DFT results

DFT (r2SCAN) run on Ca2MnFe3C4 [C2] finished: electronic density of states near the Fermi level (within about 0.4 eV) = 0.446 states/eV per atom